Calculated properties

formula  space group  case  method  energy difference ΔE with respect to the unstrained lattice [meV/atom]  mean in-plane stress σ_∥ (positive = tensile) [GPa]
BiSb3Se3Te3  R3m  (001)-plane biaxial strain: +2.4%  PBE+D3(BJ)  7.744  1.728